{"compound": "diamond cubic Si", "system": "S–Pt defect pair (SSi–PtSi), overall spin moment 0 μB when the defect charge is +2, 1 μB when it is +1", "method": "r²SCAN", "remark": "this method missed its lab check", "double donor level (+1/+2) above Ev [eV]": 0.12, "double donor level (+1/+2) below Ec [eV]": 0.66}
{"compound": "3R-MoS2", "system": "Bi substitutional on Mo (BiMo)", "method": "HSE", "remark": "spin-orbit coupling matters here, and is left out; a charge may not be stable; this method missed its lab check", "double acceptor level (-2/-1) above Ev [eV]": 1.08, "double acceptor level (-2/-1) below Ec [eV]": 0.22}
{"compound": "β-Ga2O3", "system": "Br substitutional on O (BrO), 3-fold Ga-coordinated O site, mean distance 1.91 Å, total magnetic moment 1 μB for q = +2 and 0 μB for q = +1", "method": "HSE", "remark": "one charge is never the lowest (negative U)", "double donor level (+1/+2) above Ev [eV]": 0.23, "double donor level (+1/+2) below Ec [eV]": 3.98}
{"compound": "single Ti adatom on a free-standing 2H-WSe2 monolayer biaxially strained by −2% (compressive)", "method": "r²SCAN+rVV10", "remark": "such values missed their lab check", "double donor level (+1/+2) above Ev [eV]": -0.28, "double donor level (+1/+2) below Ec [eV]": 2.05, "ε(+2/+1) − E_vac [eV]": -5.55}
{"compound": "beta-Si3N4", "system": "Si–Mg defect pair (SiN–MgSi), 3-fold Si-coordinated N site, mean distance 1.73 Å, total magnetic moment 0 μB for q = +1 and 1 μB for q = 0", "method": "r²SCAN", "remark": "this method missed its lab check", "donor level (0/+1) above Ev [eV]": 2.40, "donor level (0/+1) below Ec [eV]": 2.59}
{"compound": "ordered Ga0.125Al0.875N", "space_group": "Cm, #8", "system": "Na substitutional on Al (NaAl), atomically ordered alloy, substitution at the 2a Wyckoff site, 4 neighbouring N atoms, average site–N distance 1.90 Å", "method": "HSE", "remark": "the host's gap may be too narrow", "donor level (0/+1) above Ev [eV]": 0.82, "donor level (0/+1) below Ec [eV]": 4.41, "acceptor level (-1/0) above Ev [eV]": 1.29, "acceptor level (-1/0) below Ec [eV]": 3.94}
{"compound": "ferroelectric LiTaO3", "system": "Cu substitutional on Ta (CuTa)", "method": "r²SCAN with HSE06 band edges", "remark": "less sure for a partly filled d or f shell; the host's gap is unsure; this method missed its lab check", "triple donor level (+2/+3) above Ev [eV]": 0.96, "triple donor level (+2/+3) below Ec [eV]": 4.47, "transition level (-2/+2) above Ev [eV]": 1.46, "transition level (-2/+2) below Ec [eV]": 3.98, "triple acceptor level (-3/-2) above Ev [eV]": 2.74, "triple acceptor level (-3/-2) below Ec [eV]": 2.70}
{"compound": "C", "space_group": "Fd-3m", "system": "W on C's site, net spin 2 μB at charge 0 and 1 μB at charge -1", "method": "DD-r²SCAN", "acceptor level (-1/0) above Ev [eV]": 4.49, "acceptor level (-1/0) below Ec [eV]": 1.10}